Calculated properties

| Crystal | Case | Theory | Remark | Unfolded spectral weight at the Fermi level [%] | Cl contribution to the band at the Fermi level [%] | Projected weight of the undoped band on the atom to be replaced, at the Fermi surface [%] |
|---|---|---|---|---|---|---|
| 2H-WSe2 (P63/mmc) containing 2.0×10²¹ cm⁻³ substitutional Cl_Se defects (6.25% of Se sites) | bulk layered material, ordered neutral dopants, lattice constants fixed at pristine r2SCAN+rVV10 values, SOC neglected | HSE06 on r2SCAN+rVV10 geometries | not checked against measurements | 64 | 3.1 | 2.3 |